Relaxed structures from a DFT study of a free-standing 0.97 nm diameter [0001] nanowire of Pd2Al3 (P-3m1); 24 atoms per repeat

They can include metastable forms, forms that only their symmetry keeps from distorting, and reference structures, such as a clean host or a free molecule. Many lattices were held, and may come from another functional.

A wire (14 Al and 10 Pd atoms), relaxed in PBEsol:
24
Lattice="5.1589 0 0 0 19.8 0 0 -9.9 17.1473" pbc="T F F"
Pd 0.851 5.959 4.465
Al 3.378 5.993 4.507
Al 1.817 3.922 5.55
Pd 4.342 3.901 5.585
Al 1.781 7.951 5.637
Pd 4.308 8.003 5.645
Al 5.029 1.893 6.808
Al 0 5.986 6.779
Al 3.339 3.868 7.949
Pd 0.869 3.957 8.001
Pd 0.816 8.063 7.987
Al 3.342 8.083 7.953
Pd 4.29 5.943 9.147
Al 1.817 1.817 9.195
Pd 4.342 1.837 9.16
Al 1.82 6.032 9.199
Al 0.13 8.008 10.339
Al 0 3.914 10.368
Pd 0.851 1.897 11.502
Al 3.378 1.949 11.51
Pd 0.816 5.999 11.562
Al 3.342 5.979 11.597
Al 1.781 3.907 12.64
Pd 4.308 3.941 12.682

A wire (14 Al and 10 Pd atoms), relaxed in r2SCAN:
24
Lattice="5.1589 0 0 0 19.8 0 0 -9.9 17.1473" pbc="T F F"
Pd 0.858 5.966 4.446
Al 3.374 5.995 4.499
Al 1.816 3.93 5.545
Pd 4.344 3.9 5.577
Al 1.785 7.956 5.632
Pd 4.3 8.017 5.63
Al 5.079 1.912 6.819
Al 0 5.996 6.762
Al 3.335 3.841 7.933
Al 3.343 8.082 7.943
Pd 0.877 3.974 8.01
Pd 0.814 8.07 7.986
Pd 4.282 5.926 9.137
Al 1.816 1.818 9.204
Pd 4.345 1.83 9.162
Al 1.824 6.059 9.214
Al 0.08 7.988 10.328
Al 0 3.904 10.385
Pd 0.859 1.883 11.517
Al 3.374 1.944 11.515
Pd 0.814 6 11.57
Al 3.343 5.97 11.602
Al 1.785 3.905 12.648
Pd 4.3 3.934 12.702
